[AMSET without the carriers' screening of phonons (r²SCAN's bands fitted to HSE06's, with spin-orbit coupling)] Cu₉Sc₅Se₁₂ [P31m, #157], temperature: 300, bands: hse06, carriers: electrons, doping: 19: AMSET-calculated electron mobility μ_e at 300 K = 31 cm²/Vs, μ_e (AMSET, 300 K, second-best axis) = 41 cm²/Vs, fraction of electron scattering due to polar phonons in the pure crystal at 300 K = 92 %, electron POP scattering rate at 300 K (undoped crystal) = 62.7 per ps, electron mobility at n = 10¹⁹ cm⁻³ and 300 K (AMSET) = 23 cm²/Vs, AMSET n-type conductivity at 300 K for n = 10¹⁹ cm⁻³ = 37 S/cm
[AMSET in r²SCAN with spin-orbit coupling] TlGa₃O₆ [Cm, #8], temperature: 300, carriers: electrons, doping: 19: AMSET-calculated electron mobility μ_e at 300 K = 172 cm²/Vs, Seebeck coefficient calculated with AMSET at 300 K and an electron concentration of 10¹⁹ cm⁻³ = -108 μV/K, maximum n-type power factor at 300 K (AMSET) = 3.3 μW/(cm K²)